{"compound": "gas-phase reaction SiMe3(CF3) → SiMe3 + CF3", "method": "PBE0-D3(BJ)", "Si-C distance to the leaving ligand in the reactant [Å]": 1.939, "total Wiberg-Mayer bond order to the leaving ligand": 0.79, "relaxed force constant of the bond that breaks [N/m]": 251, "Bader charge on the leaving ligand in the reactant [e]": -0.78, "electronic dissociation energy to unrelaxed fragments [kJ/mol]": 400}
{"compound": "gas-phase reaction In(acac) → In + acac", "system": "acac: acetylacetonato", "method": "ωB97M(2)//PBE0-D3(BJ)", "remark": "not checked against measurements; spin-orbit coupling is treated only roughly", "bond dissociation enthalpy at 298 K [kJ/mol]": 379.2}
{"compound": "alpha-quartz silicon(IV) oxide", "space_group": "P3_221", "system": "substitutional Ga on the Si site, charge 0, spin 1/2, about C1 symmetry, nucleus: Si with 4 O at 1.59 to 1.69 Å, 1.69 Å from the atom with the most spin", "method": "DD-PBE0 on HSE06 geometries", "remark": "HSE06, which gave the structure, may spread the hole too far; the isotropic part lacks core polarization", "isotropic ²⁹Si hyperfine coupling a [MHz]": 35.2, "axial ²⁹Si hyperfine coupling b (A∥ = a + 2b) [MHz]": -0.81}
{"compound": "gas-phase reaction Si(OEt)4 → Si(OH)(OEt)3 + C2H4", "method": "PBE0-D3(BJ)", "magnitude of the transition state's imaginary frequency [cm-1]": 1758, "C-H distance in the transition state (breaking bond) [Å]": 1.312, "O-C distance in the transition state (breaking bond) [Å]": 2.017, "O-H distance in the transition state (forming bond) [Å]": 1.370}